With DFT-r2SCAN, we obtain for orthorhombic NaCa2Nd5Al4O16 (space group Pmm2) a formation energy per atom of -3.40 eV/atom.
Calculations on monoclinic boron oxide (space group C2/c) with DFT-r2SCAN yield a formation energy per atom of -2.51 eV/atom. In the lab, B2O3 (phase not stated) shows a formation enthalpy of -1272.8 kJ/mol (298 K).
Calculations on Zr10Ni4Pt6In6Sb3Te (space group P1) with DFT-r2SCAN yield a formation energy per atom of -0.89 eV/atom.
Calculations on rhombohedral KBiTe2 (space group R-3m) with DFT-r2SCAN yield a formation energy per atom of -0.74 eV/atom.
Calculations on triclinic Hf10TaNbSi20As4 (space group P-1) with DFT-r2SCAN yield a formation energy per atom of -0.59 eV/atom.
Calculations on cubic KTcO3 (space group Pm-3m) with DFT-r2SCAN yield a formation energy per atom of -1.80 eV/atom.
Calculations on tetragonal AlTi17O36 (space group I-4m2) with r2SCAN+U yield a formation energy per atom of -3.25 eV/atom.
Calculations on InGaS2 (space group I4/mcm) with DFT-r2SCAN yield a formation energy per atom of -0.65 eV/atom.
Calculations on ReIr (space group Pmma) with DFT-r2SCAN yield a formation energy per atom of -0.32 eV/atom.
Calculations on Ni15O16 (space group R-3m) with DFT-r2SCAN yield a formation energy per atom of -1.13 eV/atom.
Calculations on rhombohedral Hf3C2Sb2 (space group R-3m) with DFT-r2SCAN yield a formation energy per atom of -0.82 eV/atom.
Calculations on Ti3AlSnB3 (space group P-6m2) with DFT-r2SCAN yield a formation energy per atom of -0.74 eV/atom.
With DFT-r2SCAN, we obtain for orthorhombic La9B3C6I5 (space group Pmmn) a formation energy per atom of -0.96 eV/atom.
With vdW-DF-cx, we obtain for V2Mo3Te10 (space group C2/m) a formation energy per atom of -0.28 eV/atom.
Calculations on monoclinic RbKAl2Ta2O6F6 (space group Cm) with DFT-r2SCAN yield a formation energy per atom of -3.37 eV/atom.
Calculations on triclinic PdPtRu2Te8 (space group P-1) with r2SCAN+rVV10 yield a formation energy per atom of -0.33 eV/atom.
Calculations on monoclinic RbMoS2 (space group P21/m) with DFT-r2SCAN yield a formation energy per atom of -0.98 eV/atom.
Calculations on tetragonal GaTi2GeTe2 (space group P-4m2) with DFT-r2SCAN yield a formation energy per atom of -0.59 eV/atom.
With HSEsol, we obtain for triclinic LuSc22MoSe24S24 (space group P1) a formation energy per atom of -1.66 eV/atom.
With SCAN, we obtain for orthorhombic Mg2SeS (space group Pnma) a formation energy per atom of -1.52 eV/atom.
With DFT-r2SCAN, we obtain for τ1-Fe3Al3Si2 a formation energy per atom of -0.24 eV/atom.
Calculations on CdF2 (space group P42/mnm) with DFT-HSE06 yield a formation energy per atom of -2.31 eV/atom. Experimentally, CdF2 (Fm-3m) has a formation enthalpy of -164.9 kcal/mol, or -2.384 eV/atom (298 K).
Calculations on monoclinic Ti3GeO8 (space group C2/m) with DFT-HSE06 yield a formation energy per atom of -2.81 eV/atom.
Calculations on triclinic Bi12MoSb11Te36 (space group P1) with r2SCAN+rVV10 yield a formation energy per atom of -0.19 eV/atom.
With DFT-r2SCAN, we obtain for monoclinic magnesium ferrite (space group P2/c) a formation energy per atom of -2.08 eV/atom. Experiment gives MgFe2O4 (magnesioferrite, Fd-3m) a formation enthalpy of -1440 kJ/mol (298 K).
Calculations on monoclinic Ca14Ti13H4O38 (space group Pm) with r2SCAN+U yield a formation energy per atom of -3.19 eV/atom.
Calculations on rhombohedral SrCaSn6 (space group R-3m) with DFT-r2SCAN yield a formation energy per atom of -0.36 eV/atom.
Calculations on trigonal SiH (space group P-3m1) with HSE06+D3 yield a formation energy per atom of 0.07 eV/atom.
With r2SCAN+U, we obtain for monoclinic AgVO4 (space group C2/c) a formation energy per atom of -1.35 eV/atom.
Calculations on hexagonal lanthanum oxynitrate (space group P-62m) with DFT-r2SCAN yield a formation energy per atom of -1.79 eV/atom.
With DFT-r2SCAN, we obtain for tetragonal SrRh2Ge2 (space group I4/mmm) a formation energy per atom of -0.85 eV/atom.
Calculations on monoclinic LiY11W12O48 (space group Cm) with r2SCAN+U yield a formation energy per atom of -2.84 eV/atom.